Heusler Ni2MnGe (space group Fm-3m), P = 3 GPa by rev-vdW-DF2 => magnetic moment 0.94 μB per atom
Pd5Ni3Cu2C2 (space group F-43m) by PBE => magnetic moment 0.14 μB per atom